SCAN predicts that Zr4Si3GeTe2Se2 [Fmm2] (remark: doubtful: it includes the strain energy of another functional's geometry) has a formation energy referenced to the P4mm phases of Zr2Si2TeSe and Zr2Ge2TeSe of 4.097 meV atom⁻¹.

RPA@r2SCAN gives Zr2SiGeTeSe [Pmm2] a formation energy referenced to the P4mm phases of Zr2Si2TeSe and Zr2Ge2TeSe of 1.628 meV atom⁻¹.